Calculated properties

HSE06 gives cubic SnF3 (Fm-3m) a calculated band gap of 4.13 eV.

r2SCAN predicts that rhombohedral Ra3Au (R-3c) has a ρ of 6.17 g/cm^3, an energy above the convex hull of competing phases of -7 meV/atom, a cohesive energy (E_coh) of 2.36 eV/atom and a DOS at EF of 0.56 per eV per atom.